DFT results

With r2SCAN, we obtain for PbPaF7 (space group P21/m) a nearest neighbours (Pa–F) of 2.12 Å and a nearest neighbours (Pb–F) of 2.37 Å. With r2SCAN+U, we obtain for K2NaMoO4 (space group I-4) a nearest neighbours (Mo–O) of 1.84 Å, a nearest neighbours (Na–O) of 2.27 Å and a nearest neighbours (K–O) of 2.63 Å.